Relaxed structures from a DFT study of interstitial Cu at the perfect screw dislocation in ZnSe (F-43m)

They can include metastable forms and reference structures, such as a clean host or a free molecule. Learned potentials proposed many of the starting structures, and made any amorphous part.

The defect in the dipole's cell (CuSe288Zn288), relaxed in r2SCAN:
577
Lattice="21.2817 -19.6264 2.0022 20.5827 19.6264 -2.0039 0 0 16.0278" pbc="T T T"
Zn 30.057 10.241 -0.965
Se 13.795 9.331 -0.805
Se 27.722 9.475 -0.754
Zn 13.807 6.874 -0.692
Se 25.409 6.194 -0.559
Se 20.758 9.394 -0.562
Zn 16.109 10.152 -0.644
Zn 23.064 10.24 -0.594
Se 16.106 12.606 -0.638
Zn 25.375 13.527 -0.627
Se 18.458 6.092 -0.524
Zn 20.759 6.942 -0.496
Se 23.064 12.693 -0.541
Zn 18.413 13.444 -0.53
Se 18.393 15.897 -0.388
Zn 20.692 16.747 -0.356
Se 23.126 2.88 -0.295
Zn 18.477 3.64 -0.345
Se 20.609 19.195 -0.09
Se 20.935 -0.433 0.048
Zn 23.201 0.441 0.029
Se 27.773 -0.385 0.086
Zn 16.338 0.344 0.053
Se 14.079 -0.513 0.157
Zn 21.025 -2.879 0.323
Se 5.663 2.92 0.307
Se 25.695 -3.647 0.424
Zn 35.954 3.615 0.423
Zn 14.102 -2.931 0.537
Zn 28.014 -2.863 0.525
Se 33.638 2.75 0.603
Zn 7.933 3.795 0.582
Se 7.965 6.223 0.714
Se 30.4 -6.947 0.812
Zn 11.802 -6.166 0.906
Se 11.797 -3.731 0.935
Zn 31.245 6.948 0.89
Se 10.297 9.385 0.96
Se 31.228 9.396 1.002
Zn 32.737 -6.205 1.088
Se 32.729 -3.74 1.083
Cu 31.717 -0.497 1.082
Zn 10.313 6.928 1.061
Se 9.467 -6.934 1.157
Se 28.895 6.238 1.221
Zn 12.629 10.152 1.172
Se 12.677 2.722 1.314
Zn 28.839 3.82 1.313
Se 14.97 6.044 1.343
Zn 26.55 10.281 1.272
Zn 7.104 -2.853 1.426
Zn 24.233 6.997 1.448
Se 17.276 9.345 1.373
Se 24.239 9.445 1.402
Zn 19.583 10.189 1.438
Se 26.554 12.731 1.353
Zn 14.939 13.412 1.357
Se 4.774 -3.643 1.54
Zn 35.05 -2.939 1.479
Zn 14.978 3.577 1.524
Se 21.935 6.143 1.517
Zn 17.277 6.888 1.459
Se 19.581 12.643 1.471
Zn 21.887 13.488 1.476
Se 26.583 2.929 1.619
Se 21.864 15.941 1.626
Se 19.665 2.833 1.689
Zn 21.95 3.696 1.691
Se 6.891 -0.378 1.814
Se 35.003 -0.496 1.856
Zn 2.304 0.437 1.91
Zn 37.296 0.358 1.939
Zn 19.776 0.392 2.028
Zn 26.597 0.51 2.038
Se 17.507 -0.474 2.079
Se 24.36 -0.398 2.064
Zn 12.785 0.285 2.067
Zn 8.996 0.632 2.241
Se 20.028 -16.792 2.268
Zn 22.32 -15.933 2.257
Se 22.204 -3.687 2.348
Zn 4.49 3.743 2.323
Se 22.29 -13.485 2.439
Zn 17.561 -2.918 2.361
Zn 24.501 -2.848 2.394
Se 37.132 2.79 2.382
Zn 17.641 -12.724 2.503
Zn 24.591 -12.638 2.502
Zn 19.934 -9.433 2.53
Se 19.927 -6.981 2.508
Zn 22.23 -6.14 2.496
Se 15.271 -3.763 2.532
Se 15.327 -13.56 2.617
Se 17.627 -10.273 2.599
Se 24.587 -10.188 2.56
Se 26.893 -6.909 2.617
Zn 15.282 -6.203 2.632
Se 29.215 -3.661 2.603
Se 9.143 3.005 2.609
Zn 26.898 -9.364 2.688
Zn 32.482 3.635 2.722
Zn 12.976 -9.448 2.803
Zn 29.221 -6.134 2.78
Se 32.416 6.086 2.843
Se 12.966 -7.004 2.88
Zn 10.648 -2.851 2.967
Zn 30.057 10.238 3.043
Se 33.905 -7.021 3.117
Zn 31.557 -3.064 3.118
Se 11.479 6.081 3.111
Zn 8.301 -6.091 3.2
Se 10.776 -0.452 3.228
Zn 11.524 3.621 3.224
Se 13.794 9.33 3.203
Se 31.707 -0.604 3.334
Se 30.08 3.03 3.281
Zn 13.807 6.874 3.315
Zn 27.71 7.03 3.251
Se 27.723 9.47 3.254
Se 8.305 -3.63 3.372
Se 25.41 6.191 3.448
Se 20.757 9.395 3.444
Zn 16.108 10.151 3.363
Zn 23.063 10.241 3.413
Se 16.105 12.605 3.368
Zn 25.374 13.528 3.38
Se 36.211 -3.764 3.477
Se 18.457 6.092 3.482
Zn 20.757 6.943 3.511
Se 23.063 12.693 3.466
Zn 18.412 13.445 3.477
Zn 38.511 -2.917 3.629
Zn 3.586 -2.846 3.577
Se 16.186 2.778 3.579
Zn 25.404 3.752 3.618
Se 18.392 15.897 3.62
Zn 29.797 0.716 3.672
Se 23.129 2.879 3.713
Zn 18.476 3.64 3.661
Zn 20.69 16.748 3.651
Se 38.453 -0.471 3.913
Se 3.465 -0.395 3.881
Zn 40.733 0.395 3.941
Zn 5.722 0.498 3.867
Se 20.61 19.196 3.915
Zn 23.209 0.44 4.044
Zn 33.899 0.353 3.985
Se 20.94 -0.432 4.057
Se 27.762 -0.393 4.089
Zn 16.338 0.344 4.06
Se 23.49 -16.75 4.24
Se 14.078 -0.514 4.164
Zn 18.85 -15.979 4.302
Zn 21.025 -2.879 4.331
Se 5.663 2.92 4.314
Se 18.734 -3.729 4.375
Se 25.696 -3.647 4.432
Zn 35.945 3.607 4.442
Se 18.814 -13.53 4.487
Se 25.763 -13.441 4.507
Zn 21.118 -12.682 4.453
Se 21.108 -10.231 4.53
Se 23.408 -6.936 4.512
Zn 18.754 -6.178 4.51
Zn 14.102 -2.932 4.544
Zn 16.457 -9.464 4.618
Zn 23.414 -9.39 4.557
Se 16.45 -7.017 4.626
Zn 25.717 -6.108 4.598
Zn 28.021 -2.871 4.553
Se 33.633 2.746 4.637
Zn 7.933 3.794 4.589
Zn 14.163 -12.731 4.656
Zn 28.067 -12.61 4.7
Se 28.071 -10.165 4.712
Se 7.964 6.222 4.721
Se 14.14 -10.282 4.779
Se 30.4 -6.955 4.822
Zn 30.406 -9.413 4.932
Zn 11.801 -6.168 4.914
Se 11.797 -3.732 4.942
Zn 31.247 6.941 4.899
Se 10.297 9.382 4.969
Se 31.228 9.391 5.008
Zn 32.747 -6.24 5.115
Se 32.758 -3.805 5.134
Zn 10.312 6.926 5.069
Se 9.466 -6.937 5.164
Se 28.898 6.224 5.228
Zn 12.632 10.14 5.188
Se 12.677 2.721 5.321
Zn 28.851 3.804 5.345
Zn 26.549 10.281 5.278
Zn 7.103 -2.853 5.433
Se 14.969 6.044 5.35
Se 17.275 9.345 5.38
Se 24.239 9.444 5.408
Zn 19.582 10.189 5.445
Se 26.554 12.73 5.359
Zn 14.944 13.406 5.369
Se 4.774 -3.642 5.547
Zn 35.058 -2.946 5.484
Zn 14.977 3.577 5.53
Se 21.935 6.143 5.523
Zn 17.276 6.888 5.466
Zn 24.233 6.996 5.455
Se 19.581 12.644 5.477
Zn 21.886 13.488 5.482
Se 26.588 2.922 5.627
Se 21.865 15.942 5.633
Se 19.665 2.833 5.695
Zn 21.951 3.695 5.697
Se 6.891 -0.378 5.821
Se 35.059 -0.527 5.904
Zn 2.304 0.438 5.916
Zn 19.776 0.392 6.034
Zn 37.314 0.35 5.953
Se 17.506 -0.474 6.086
Se 24.375 -0.397 6.077
Zn 12.785 0.284 6.074
Zn 26.623 0.503 6.066
Zn 8.995 0.632 6.248
Se 20.028 -16.792 6.275
Zn 22.319 -15.932 6.264
Zn 4.491 3.744 6.33
Se 22.291 -13.484 6.446
Se 22.205 -3.686 6.355
Zn 17.56 -2.918 6.368
Zn 24.503 -2.847 6.401
Se 37.135 2.785 6.392
Zn 17.639 -12.726 6.512
Zn 24.592 -12.636 6.509
Zn 19.934 -9.433 6.538
Se 19.927 -6.981 6.515
Zn 22.23 -6.14 6.503
Se 15.271 -3.763 6.539
Se 15.326 -13.564 6.627
Se 17.626 -10.275 6.607
Se 24.59 -10.185 6.567
Se 26.903 -6.901 6.623
Zn 15.281 -6.204 6.64
Se 29.241 -3.638 6.608
Se 9.143 3.005 6.617
Zn 26.901 -9.356 6.695
Zn 12.975 -9.45 6.811
Zn 29.231 -6.106 6.784
Zn 32.453 3.63 6.755
Se 12.966 -7.005 6.887
Se 31.744 -0.495 6.911
Se 32.414 6.085 6.855
Zn 10.647 -2.852 6.974
Zn 30.057 10.237 7.048
Se 33.914 -7.039 7.141
Zn 31.582 -2.891 7.086
Se 11.479 6.08 7.118
Zn 8.3 -6.092 7.206
Se 10.776 -0.453 7.235
Zn 11.524 3.62 7.231
Se 13.798 9.324 7.216
Se 30.071 2.997 7.311
Zn 13.808 6.869 7.325
Zn 27.712 7.03 7.254
Se 27.723 9.47 7.258
Se 8.304 -3.631 7.378
Zn 16.111 10.148 7.373
Zn 23.063 10.241 7.419
Se 16.11 12.601 7.381
Zn 25.374 13.528 7.386
Se 36.217 -3.774 7.492
Se 18.457 6.093 7.489
Se 25.411 6.19 7.453
Zn 20.757 6.943 7.518
Se 20.757 9.395 7.451
Se 23.062 12.694 7.472
Zn 18.414 13.443 7.486
Zn 38.51 -2.921 7.64
Zn 3.586 -2.845 7.584
Se 16.186 2.778 7.586
Zn 25.405 3.75 7.622
Se 18.396 15.894 7.629
Zn 29.904 0.634 7.711
Se 23.128 2.879 7.719
Zn 18.476 3.64 7.668
Zn 20.693 16.747 7.659
Se 38.47 -0.475 7.928
Se 3.465 -0.394 7.887
Zn 5.723 0.5 7.874
Se 20.616 19.195 7.926
Zn 33.746 0.301 7.99
Zn 23.209 0.439 8.047
Zn 40.743 0.396 7.952
Se 20.94 -0.432 8.063
Se 27.801 -0.38 8.115
Zn 16.338 0.345 8.067
Se 23.491 -16.749 8.247
Se 14.078 -0.513 8.171
Zn 18.848 -15.979 8.311
Zn 21.025 -2.879 8.337
Se 5.664 2.921 8.32
Se 18.734 -3.73 8.381
Se 25.699 -3.645 8.437
Zn 35.932 3.597 8.446
Se 18.814 -13.529 8.494
Se 25.764 -13.439 8.513
Zn 21.118 -12.682 8.46
Se 21.108 -10.23 8.537
Se 23.41 -6.934 8.519
Zn 18.754 -6.179 8.516
Zn 28.022 -2.855 8.541
Zn 16.457 -9.465 8.625
Zn 23.415 -9.388 8.563
Se 16.45 -7.017 8.633
Zn 25.72 -6.105 8.601
Zn 14.102 -2.932 8.551
Zn 7.934 3.796 8.596
Zn 14.16 -12.734 8.665
Zn 28.068 -12.606 8.706
Se 28.073 -10.161 8.718
Se 33.625 2.737 8.655
Se 7.966 6.224 8.727
Se 14.14 -10.284 8.786
Se 30.402 -6.945 8.825
Zn 30.408 -9.403 8.936
Zn 11.801 -6.168 8.92
Se 11.797 -3.732 8.949
Zn 31.244 6.946 8.904
Se 10.298 9.387 8.973
Se 31.228 9.396 9.015
Zn 32.739 -6.198 9.105
Se 32.744 -3.759 9.106
Zn 10.313 6.93 9.075
Se 9.466 -6.937 9.17
Se 28.895 6.232 9.234
Zn 12.63 10.153 9.189
Se 12.677 2.721 9.329
Zn 28.849 3.81 9.334
Zn 26.55 10.281 9.283
Zn 7.103 -2.852 9.44
Se 14.971 6.043 9.361
Se 17.277 9.344 9.39
Se 24.239 9.444 9.414
Se 26.554 12.731 9.365
Zn 14.941 13.412 9.373
Zn 35.044 -2.943 9.486
Zn 14.978 3.576 9.539
Se 21.935 6.143 9.529
Zn 17.277 6.887 9.474
Zn 24.233 6.996 9.459
Zn 19.584 10.188 9.453
Se 19.582 12.643 9.487
Zn 21.888 13.488 9.49
Se 4.773 -3.642 9.554
Se 26.585 2.927 9.634
Se 21.865 15.941 9.642
Se 19.665 2.833 9.701
Zn 21.95 3.696 9.702
Se 6.89 -0.377 9.828
Se 35.04 -0.515 9.876
Zn 2.309 0.439 9.925
Zn 37.303 0.357 9.945
Zn 19.775 0.392 10.039
Se 17.506 -0.474 10.092
Se 24.373 -0.396 10.081
Zn 12.784 0.285 10.082
Zn 26.618 0.507 10.061
Se 20.032 -16.791 10.282
Zn 22.322 -15.93 10.271
Zn 8.995 0.633 10.256
Zn 4.493 3.745 10.336
Se 22.205 -3.686 10.361
Zn 17.561 -2.918 10.374
Zn 24.503 -2.846 10.403
Se 37.136 2.788 10.396
Se 22.293 -13.483 10.453
Zn 17.636 -12.728 10.518
Zn 24.593 -12.634 10.516
Zn 19.933 -9.434 10.544
Se 19.927 -6.982 10.521
Zn 22.23 -6.14 10.509
Se 15.271 -3.763 10.546
Se 15.324 -13.57 10.634
Se 17.626 -10.276 10.614
Se 24.591 -10.184 10.574
Se 26.903 -6.9 10.628
Zn 15.281 -6.204 10.646
Se 29.235 -3.637 10.608
Se 9.143 3.006 10.623
Zn 26.902 -9.354 10.701
Zn 32.46 3.641 10.736
Zn 12.975 -9.448 10.817
Zn 29.23 -6.104 10.786
Se 12.966 -7.004 10.893
Se 31.721 -0.481 10.927
Se 32.413 6.094 10.861
Zn 10.647 -2.851 10.98
Se 33.91 -7.023 11.133
Zn 31.569 -2.882 11.06
Se 11.48 6.083 11.124
Zn 30.057 10.241 11.054
Zn 8.301 -6.091 11.212
Se 10.775 -0.452 11.242
Zn 11.524 3.623 11.238
Se 13.795 9.332 11.22
Se 30.068 3.024 11.31
Zn 13.808 6.876 11.331
Zn 27.71 7.034 11.258
Se 27.722 9.474 11.265
Se 8.305 -3.63 11.385
Zn 16.11 10.152 11.379
Zn 23.065 10.24 11.426
Se 16.106 12.606 11.387
Zn 25.376 13.528 11.393
Se 36.214 -3.765 11.495
Se 18.458 6.092 11.497
Se 25.41 6.193 11.46
Zn 20.759 6.942 11.524
Se 20.759 9.394 11.459
Se 23.064 12.693 11.48
Zn 18.413 13.444 11.493
Zn 38.511 -2.92 11.644
Zn 3.586 -2.845 11.592
Se 16.187 2.778 11.594
Zn 25.402 3.754 11.624
Se 18.392 15.897 11.636
Zn 29.866 0.669 11.662
Se 23.127 2.88 11.726
Zn 18.477 3.639 11.675
Zn 20.691 16.748 11.666
Se 38.462 -0.472 11.925
Se 3.466 -0.394 11.897
Zn 33.774 0.326 11.922
Zn 5.723 0.5 11.882
Se 20.607 19.196 11.934
Zn 23.205 0.441 12.049
Zn 40.739 0.396 11.956
Se 20.938 -0.432 12.069
Se 27.79 -0.376 12.117
Zn 16.338 0.344 12.074
Se 14.078 -0.513 12.178
Se 23.493 -16.748 12.253
Zn 18.85 -15.978 12.315
Zn 21.026 -2.879 12.343
Se 5.664 2.921 12.328
Se 18.734 -3.729 12.388
Se 25.696 -3.645 12.443
Zn 35.936 3.603 12.445
Se 18.815 -13.529 12.5
Se 25.766 -13.438 12.52
Zn 21.118 -12.681 12.467
Se 21.109 -10.23 12.543
Se 23.41 -6.934 12.525
Zn 18.754 -6.178 12.523
Zn 28.014 -2.851 12.532
Zn 16.457 -9.464 12.631
Zn 23.415 -9.388 12.569
Se 16.451 -7.017 12.639
Zn 25.719 -6.106 12.606
Zn 14.102 -2.932 12.558
Se 33.626 2.743 12.645
Zn 7.934 3.797 12.603
Zn 14.159 -12.731 12.668
Zn 28.069 -12.605 12.713
Se 28.074 -10.16 12.725
Se 7.966 6.225 12.734
Se 14.141 -10.281 12.792
Se 30.401 -6.944 12.831
Zn 30.409 -9.404 12.942
Zn 11.801 -6.166 12.927
Zn 31.243 6.952 12.907
Se 11.797 -3.73 12.956
Se 10.298 9.388 12.98
Se 31.228 9.401 13.022
Zn 32.739 -6.204 13.104
Se 32.748 -3.757 13.088
Zn 10.313 6.93 13.081
Se 9.466 -6.934 13.177
Se 28.894 6.241 13.242
Zn 12.629 10.157 13.196
Se 12.677 2.722 13.335
Zn 28.842 3.821 13.33
Zn 26.55 10.282 13.291
Zn 7.104 -2.853 13.447
Se 14.97 6.045 13.365
Se 17.277 9.345 13.395
Se 24.24 9.445 13.422
Se 26.555 12.732 13.372
Zn 14.94 13.414 13.38
Zn 35.048 -2.951 13.493
Zn 14.978 3.578 13.545
Se 21.936 6.144 13.537
Zn 17.278 6.888 13.48
Zn 24.233 6.997 13.467
Zn 19.584 10.188 13.459
Se 19.583 12.643 13.492
Zn 21.889 13.487 13.496
Se 4.775 -3.642 13.561
Se 26.582 2.933 13.641
Se 21.865 15.941 13.647
Se 19.665 2.833 13.709
Zn 21.95 3.696 13.709
Se 35.045 -0.5 13.846
Se 6.891 -0.377 13.835
Zn 2.303 0.437 13.933
Zn 37.322 0.366 13.948
Zn 19.774 0.393 14.046
Se 17.505 -0.474 14.099
Se 24.365 -0.396 14.086
Zn 12.785 0.285 14.089
Zn 26.603 0.514 14.055
Se 20.032 -16.791 14.287
Zn 22.323 -15.931 14.277
Zn 8.996 0.633 14.262
Zn 4.492 3.744 14.344
Se 22.205 -3.686 14.368
Zn 17.561 -2.918 14.381
Zn 24.502 -2.846 14.41
Se 37.14 2.794 14.398
Se 22.292 -13.483 14.46
Zn 17.637 -12.726 14.523
Zn 24.593 -12.636 14.523
Se 19.927 -6.981 14.528
Zn 22.23 -6.14 14.516
Se 15.325 -13.566 14.639
Se 17.626 -10.275 14.62
Se 24.589 -10.185 14.581
Zn 19.934 -9.433 14.551
Se 26.898 -6.904 14.636
Se 15.271 -3.762 14.553
Se 29.216 -3.648 14.614
Se 9.143 3.006 14.63
Zn 26.9 -9.359 14.708
Zn 15.282 -6.203 14.653
Zn 32.47 3.652 14.724
Zn 12.975 -9.447 14.823
Zn 29.225 -6.122 14.794
Se 12.966 -7.002 14.9
Se 31.703 -0.495 14.851
Se 32.413 6.099 14.865
Zn 31.551 -2.968 15.042
Zn 10.648 -2.85 14.988
Se 33.905 -7.015 15.14
Se 11.479 6.082 15.131
Zn 8.301 -6.091 15.22
Se 10.776 -0.452 15.249
Zn 11.524 3.622 15.244
Se 30.073 3.037 15.307
Zn 27.709 7.037 15.268
Se 8.305 -3.63 15.392
Se 36.206 -3.759 15.505
Zn 3.587 -2.846 15.598
Se 16.187 2.778 15.601
Zn 25.4 3.756 15.634
Zn 38.508 -2.918 15.652
Zn 29.823 0.705 15.676
Se 38.447 -0.471 15.939
Se 3.465 -0.395 15.902
Zn 33.912 0.378 15.872
Zn 5.722 0.499 15.888
Zn 40.73 0.394 15.966
Se 23.491 -16.749 16.261
Zn 18.856 -15.975 16.32
Se 18.734 -3.729 16.395
Se 18.815 -13.527 16.506
Se 25.765 -13.44 16.527
Zn 21.12 -12.681 16.473
Se 23.408 -6.935 16.533
Zn 18.754 -6.178 16.53
Se 21.108 -10.23 16.55
Zn 16.458 -9.463 16.638
Zn 23.414 -9.389 16.577
Se 16.451 -7.016 16.646
Zn 25.717 -6.109 16.615
Zn 14.162 -12.728 16.672
Zn 28.069 -12.607 16.72
Se 28.073 -10.162 16.732
Se 14.141 -10.279 16.799
Zn 30.409 -9.408 16.951
